Simulation summary

MnW on amorphous HfO2 by r2SCAN with HSE06 band edges (remark: a learned potential made the glass; doubtful) => hole barrier 3.911 eV
Al3Sc(111) on LaOCl(001) (matlockite structure) by r2SCAN+rVV10 (remark: this method failed a lab check: a work of adhesion's change between two substrates) => work of separation 0.33 J/m², work of adhesion (at most twice the metal's surface energy) 0.33 J/m², contact angle 142 degrees
monolayer ZrS3 on CoSi2(111) by r2SCAN+rVV10 with HSE06 band edges (remark: this method failed a lab check: a barrier's change between two contacts, against spectra) => electron barrier 0.382 eV, hole barrier 1.642 eV
Zr3GeO8(101) with a MoB2(10-14) overlayer by r2SCAN+rVV10 with HSE06 band edges (remark: this method failed a lab check: a barrier's change between two metals on one substrate) => electron barrier 1.81 eV, hole barrier 3.90 eV